Simulation summary

Formula; Symmetry; Theory; Result
CdNa6I8; Fm-3m; r2SCAN+rVV10 shifted to the HSE06 gap; "onset of direct absorption at 10 per μm 4.69 eV; direct absorption at 589 nm 0.00 per μm; efficiency of an ideal solar cell 0.5 μm thick by direct absorption 0.9 %"
HoHO; F-43m; r2SCAN shifted to the HSE06 gap; "onset of direct absorption at 10 per μm 5.48 eV; direct absorption at 589 nm 0.00 per μm; efficiency of an ideal solar cell 0.5 μm thick by direct absorption 0.0 %"
VNa6I8; Fm-3m; r2SCAN+U+rVV10 shifted to the HSE06 gap; "onset of direct absorption at 10 per μm 4.98 eV; direct absorption at 589 nm 0.00 per μm; efficiency of an ideal solar cell 0.5 μm thick by direct absorption 0.0 %"
RhTlCs2F6; Fm-3m; r2SCAN shifted to the HSE06 gap; "onset of direct absorption at 10 per μm 5.60 eV; direct absorption at 589 nm 0.00 per μm; efficiency of an ideal solar cell 0.5 μm thick by direct absorption 0.0 %"
Ce2Hf2O7; Fd-3m; r2SCAN+U shifted to the HSE06 gap; "onset of direct absorption at 10 per μm 7.14 eV; direct absorption at 589 nm 0.00 per μm; efficiency of an ideal solar cell 0.5 μm thick by direct absorption 0.2 %"
Cu2F5; C2/c; r2SCAN shifted to the HSE06 gap; "onset of direct absorption at 10 per μm 1.18 eV; efficiency of an ideal solar cell 0.5 μm thick by direct absorption 32.4 %"
YGaF6; Fm-3m; r2SCAN shifted to the HSE06 gap; "onset of direct absorption at 10 per μm 10.02 eV; direct absorption at 589 nm 0.00 per μm; efficiency of an ideal solar cell 0.5 μm thick by direct absorption 0.0 %"
BiTlCs2F6; Fm-3m; r2SCAN shifted to the HSE06 gap; "onset of direct absorption at 10 per μm 4.67 eV; direct absorption at 589 nm 0.00 per μm; efficiency of an ideal solar cell 0.5 μm thick by direct absorption 0.1 %"
AgNaCs2F6; Fm-3m; r2SCAN shifted to the HSE06 gap; "onset of direct absorption at 10 per μm 3.08 eV; direct absorption at 589 nm 0.00 per μm; efficiency of an ideal solar cell 0.5 μm thick by direct absorption 3.8 %"
Ge3Sb4O12; I-43d; r2SCAN shifted to the HSE06 gap; "onset of direct absorption at 10 per μm 5.11 eV; direct absorption at 589 nm 0.00 per μm; efficiency of an ideal solar cell 0.5 μm thick by direct absorption 0.0 %"
Pb2MgTeO6; Fm-3m; r2SCAN shifted to the HSE06 gap+SOC; "onset of direct absorption at 10 per μm 4.44 eV; direct absorption at 589 nm 0.00 per μm; efficiency of an ideal solar cell 0.5 μm thick by direct absorption 0.0 %"
U3CaRb4O12; Im-3m; r2SCAN shifted to the HSE06 gap+SOC; "onset of direct absorption at 10 per μm 4.16 eV; direct absorption at 589 nm 0.00 per μm; efficiency of an ideal solar cell 0.5 μm thick by direct absorption 1.2 %"
AgKCs2F6; Fm-3m; r2SCAN shifted to the HSE06 gap; "onset of direct absorption at 10 per μm 3.12 eV; direct absorption at 589 nm 0.00 per μm; efficiency of an ideal solar cell 0.5 μm thick by direct absorption 1.1 %"
PaLaRa2O6; Fm-3m; r2SCAN shifted to the HSE06 gap; "onset of direct absorption at 10 per μm 6.15 eV; direct absorption at 589 nm 0.00 per μm; efficiency of an ideal solar cell 0.5 μm thick by direct absorption 0.0 %"
NaSbO3; Fd-3m; r2SCAN shifted to the HSE06 gap; "onset of direct absorption at 10 per μm 5.10 eV; direct absorption at 589 nm 0.00 per μm; efficiency of an ideal solar cell 0.5 μm thick by direct absorption 0.0 %"
Np3PbCs4O12; Im-3m; r2SCAN shifted to the HSE06 gap; "onset of direct absorption at 10 per μm 3.93 eV; direct absorption at 589 nm 0.00 per μm; efficiency of an ideal solar cell 0.5 μm thick by direct absorption 0.2 %"